First-principles data

[r2SCAN] ZrHf2Sb [Cmcm, no. 63]: bulk modulus = 113 GPa
[r2SCAN] CeLiRbO3 [Cmcm, no. 63]: bulk modulus = 59 GPa